First-principles data

Fe3Nb4(10-11) in P6/mmm, hexagonal was studied in r2SCAN meta-GGA, where its work function Φ equals 3.5 eV.

Within r2SCAN meta-GGA, the (101) surface of NbAu in P4/nmm is found to have a work function Φ of 4.2 eV.

SbSc4Te3(100) in I4/mmm, tetragonal was studied in r2SCAN+rVV10, where its work function Φ equals 3.3 eV.

Within r2SCAN meta-GGA, Ca2Ga7Ge(112) in P-4m2, tetragonal is found to have a work function Φ of 4.0 eV.

AgCd8Mg2(102) in P4/mmm, tetragonal was studied in r2SCAN meta-GGA, where its work function Φ equals 3.9 eV.

Within r2SCAN meta-GGA, Cu3In(0001) in P63/mmc, hexagonal is found to have a work function Φ of 4.6 eV.

Within DFT (PBEsol), Mg2Ni7(001) in C2/m, monoclinic is found to have a work function Φ of 4.7 eV.

Within r2SCAN meta-GGA, CuNi3(110) in I4/mmm, tetragonal is found to have a work function Φ of 4.5 eV.

D88 pentatitanium trisilicide(10-11) was studied in r2SCAN meta-GGA, where its work function Φ equals 3.5 eV. As measured, Ti5Si3 (P63/mcm) has a work function of 3.71 eV.

Within r2SCAN meta-GGA, Au2InRh(112) in P4/mmm, tetragonal is found to have a work function Φ of 4.9 eV.

The (211) surface of L12 Ni3Ge in Pm-3m was studied in r2SCAN meta-GGA, where its work function Φ equals 4.6 eV.

Within r2SCAN meta-GGA, LaPd2Sb2(102) in P4/nmm, tetragonal is found to have a work function Φ of 4.0 eV.

Within DFT (PBEsol), HfRh3Zr2(11-20) in P-3m1, trigonal is found to have a work function Φ of 4.0 eV.

The (001) surface of Co5Al4Si in P4/mmm was studied in r2SCAN meta-GGA, where its work function Φ equals 4.7 eV.

Ga3La2Zn(102) in Fmmm, orthorhombic was studied in r2SCAN meta-GGA, where its work function Φ equals 3.6 eV.

Within r2SCAN meta-GGA, CoFe5(041) in Cmmm, orthorhombic is found to have a work function Φ of 4.1 eV.